1. Mn2WO6 (space group P321, No. 150): r²SCAN+U (remark: the magnetic order is undecided) magnetization M 0.89 μB/atom
2. HfSi2 (space group P21/m), no spin: r²SCAN ρ 7.26 g/cm³, cohesive energy per atom 5.63 eV atom⁻¹, total density of states (TDOS) at EF 0.258 per eV per atom; vs experimental value: HfSi2 (Cmcm): density 7.98 g/cm³
3. Gd4O5 (space group I4cm): r²SCAN ρ 7.42 g/cm³, energy relative to competing phases 30 meV atom⁻¹, cohesive energy per atom 6.78 eV atom⁻¹
4. Ti2GeO5 (space group Imma, No. 74): r²SCAN+U ρ 4.31 g/cm³, energy relative to competing phases 42 meV atom⁻¹, total density of states (TDOS) at EF 0.01 per eV per atom
5. YPd4Ga3 (space group P63/mmc, No. 194): r²SCAN modulus of rigidity (G) 38 GPa, Young's modulus E 103 GPa
6. CdZn2TeSe2(010) slab (space group Cc, No. 9): r²SCAN+rVV10 surface energy σ 0.42 J/m²
7. Fe2Ga3Al5 (space group P21, No. 4): r²SCAN magnetization M 0.00 μB/atom
8. CuCdFeSnO5 (space group Pmn21, No. 31): r²SCAN+U calculated E_gap 1.22 eV